Simulation summary

wurtzite-stannite Cu₂CdSiS₄, -0.75% uniaxial strain along [010] | DFT-HSE06 | calculated band gap: 2.34 eV; vs expt.: unstrained Cu2CdSiS4 (orthorhombic, Pmn21): band gap = 2.45 eV
Ba3Bi4O9 in R32 | vdW-DF-C09 | calculated band gap: 1.33 eV